PBEsol on HSE06 geometries run on MgO in Fm-3m, Ga on Mg's site, charge 0, spin 1/2, about Oh symmetry, nucleus: Mg with 6 O at 2.06 to 2.11 Å, 4.24 Å from the atom with the most spin, mean of 6 alike (remark: this charge is never the stable one; the isotropic part lacks core polarization) finished: ²⁵Mg Fermi contact term a_iso = -8.70 MHz, anisotropic ²⁵Mg hyperfine coupling constant b (A∥ = a + 2b) = -0.27 MHz